Calculated properties

crystal	space group	theory	remark	result
MnNiSb2 (manganese nickel antimonide)	P-3m1	r2SCAN	-	elastic constant (C11) 122 GPa; elastic constant (C12) 48.0 GPa; elastic constant (C13) 59.0 GPa; elastic constant (C33) 130 GPa; elastic constant (C44) 52.0 GPa; elastic constant (C14) -7.0 GPa
Ca3Ta2O8 (calcium tantalum oxide)	Cmce	r2SCAN	-	elastic constant (C44) 26.5 GPa; elastic constant (C55) 44.4 GPa; elastic constant (C66) 48.8 GPa
intermetallic Mg7Au2Sn	I4/mmm	r2SCAN	-	elastic constant (C11) 96.8 GPa; elastic constant (C12) 28.5 GPa; elastic constant (C13) 43.3 GPa; elastic constant (C33) 85.2 GPa; elastic constant (C44) 34.1 GPa; elastic constant (C66) 26.1 GPa
Sc2RhSi2 (scandium rhodium silicide)	C2/m	r2SCAN	-	elastic constant (C11) 220 GPa; elastic constant (C12) 93.1 GPa; elastic constant (C13) 68.1 GPa; elastic constant (C22) 222 GPa; elastic constant (C23) 86.1 GPa; elastic constant (C33) 233 GPa
intermetallic Mg2Rh2Ga3	C2/m	r2SCAN	-	elastic constant (C46) 6.2 GPa
intermetallic Ba2YIn2Bi4	C2/m	r2SCAN+rVV10	-	elastic constant (C44) 25.1 GPa; elastic constant (C55) 15.2 GPa; elastic constant (C66) 18.5 GPa; elastic constant (C15) 5.0 GPa; elastic constant (C25) -0.7 GPa; elastic constant (C35) 3.3 GPa
intermetallic Pd2Pt2In	C2/c	r2SCAN	-	elastic constant (C46) 4.5 GPa
SrGeMoO5	C2/c	r2SCAN+U	elastically unstable	elastic constant (C44) -0.5 GPa; elastic constant (C55) 83.0 GPa; elastic constant (C66) 38.7 GPa; elastic constant (C15) 44.0 GPa; elastic constant (C25) 18.9 GPa; elastic constant (C35) -27.4 GPa
Y8Bi3SbTe4	R-3m	r2SCAN+rVV10	-	elastic constant (C11) 112 GPa; elastic constant (C12) 33.1 GPa; elastic constant (C13) 48.7 GPa; elastic constant (C33) 93.5 GPa; elastic constant (C44) 55.3 GPa; elastic constant (C14) -22.8 GPa
C3H11NO7P2Zn	P-1	r2SCAN+rVV10	-	elastic constant (C44) 11.0 GPa; elastic constant (C55) 11.9 GPa; elastic constant (C66) 14.9 GPa; elastic constant (C14) 1.4 GPa; elastic constant (C15) -0.5 GPa; elastic constant (C16) -10.0 GPa
C14H12CdN4O5S2	C2/c	r2SCAN+rVV10	-	elastic constant (C11) 34.2 GPa; elastic constant (C12) 18.9 GPa; elastic constant (C13) 17.4 GPa; elastic constant (C22) 36.1 GPa; elastic constant (C23) 11.9 GPa; elastic constant (C33) 21.2 GPa
Ti2V3Si4 (titanium vanadium silicide)	P2_1/c	r2SCAN	-	elastic constant (C46) -3.9 GPa